Calculated properties

tetragonal MnCs3O4 [No. 121] (keeping the Cs3ReO4 lattice) was studied in r2SCAN (remark: doubtful), where its direction-averaged hole mass mh (harmonic mean) equals 5.212 m0.
monoclinic Zn4CdSeTe4 [No. 8] (+3.6% shear deformation between [0001] and [1-100]) was studied in PBEsol (remark: doubtful: it relaxed to a cell whose proportions differ from the given one's by over 8%), where its direction-averaged hole mass mh (harmonic mean) equals 0.237 m0, its elastic strain energy equals 2.041 meV/atom and its τ_shear equals 0.643 GPa.
orthorhombic RbAsS3 [No. 71] was studied in mBEEF, where its direction-averaged hole mass mh (harmonic mean) equals 1.315 m0.
MgZn6S6Se [R3m] (at 0.5 GPa) was studied in SG4, where its direction-averaged hole mass mh (harmonic mean) equals 0.420 m0.
Within LDA, tetragonal MgGeO2 [No. 107] is found to have a direction-averaged hole mass mh (harmonic mean) of 0.969 m0.
hexagonal beryllium nitride (+3% biaxial strain parallel to (0001), zero out-of-plane strain) was studied in PBEsol, where its direction-averaged hole mass mh (harmonic mean) equals 0.766 m0, its elastic strain energy equals 20.56 meV/atom and its half-trace of the in-plane stress tensor (compression negative) equals 15.64 GPa.
monoclinic Ca8Te3SeF8 [No. 12] (keeping the Ca8Te3SeH8 lattice) was studied in PBEsol (remark: doubtful), where its direction-averaged hole mass mh (harmonic mean) equals 0.509 m0.
monoclinic ZrHfIn2F10 [No. 8] was studied in LMBJ (remark: doubtful), where its direction-averaged hole mass mh (harmonic mean) equals 1.742 m0.
HfSi4C5 [R3m] was studied in r2SCAN (remark: doubtful), where its direction-averaged hole mass mh (harmonic mean) equals 0.709 m0.
trigonal Nb3TeBr7 [No. 156] was studied in TASK (remark: doubtful), where its direction-averaged hole mass mh (harmonic mean) equals 3.568 m0.
monoclinic ZnKSbBr2Cl4 [No. 5] was studied in PBEsol, where its direction-averaged hole mass mh (harmonic mean) equals 2.744 m0, its Voigt–Reuss–Hill shear modulus equals 5.35 GPa, its VRH Young's modulus equals 14.42 GPa, its VRH Poisson's ratio equals 0.347 and its vL (polycrystal) equals 2.665 km s⁻¹.
Within TASK, tetragonal Bi2Ba5OSe [No. 123] is found to have a direction-averaged hole mass mh (harmonic mean) of 0.327 m0.